DFT results

[r2SCAN+rVV10] polar orthorhombic (Pca21) Hf0.75Zr0.25O2 with Gd on 6.25% of the cation sites and compensating vacancies on 1.56% of the O sites, fully relaxed, single Hf23Zr7Gd2O63 SQS: mean Born effective charge of Gd = 4.03 e, mean Born effective charge of Hf = 5.19 e, mean Born effective charge of Zr = 5.29 e, mean Born effective charge of O = -2.61 e